{"compound": "orthorhombic NdPtSn", "space_group": "Pnma, orthorhombic", "method": "r2SCAN meta-GGA", "remark": "4f levels left out", "calculated band gap including spin-orbit coupling [eV]": 0.00}
{"compound": "monoclinic VPd2Pt", "space_group": "P21/m, monoclinic", "method": "r2SCAN meta-GGA", "calculated band gap including spin-orbit coupling [eV]": 0.00}
{"compound": "monoclinic Zr3Ni2Pd2Sb4", "space_group": "Pm, monoclinic", "method": "HSE06 hybrid DFT", "calculated band gap including spin-orbit coupling [eV]": 0.00}
{"compound": "orthorhombic CdTlSb", "space_group": "Pnma, orthorhombic", "method": "HSE06 hybrid DFT", "calculated band gap including spin-orbit coupling [eV]": 0.00}
{"compound": "tetragonal Li2Pt2Zn3Al", "space_group": "P-4m2, tetragonal", "method": "r2SCAN meta-GGA", "calculated band gap including spin-orbit coupling [eV]": 0.00}
{"compound": "orthorhombic Zr8Co2IrCu", "space_group": "C222, orthorhombic", "method": "r2SCAN meta-GGA", "calculated band gap including spin-orbit coupling [eV]": 0.00}
{"compound": "orthorhombic Fe2IrPd", "space_group": "Pmmm, orthorhombic", "method": "r2SCAN meta-GGA", "calculated band gap including spin-orbit coupling [eV]": 0.00}
{"compound": "hexagonal ScAuZn", "space_group": "P-62m, hexagonal", "method": "r2SCAN meta-GGA", "calculated band gap including spin-orbit coupling [eV]": 0.00}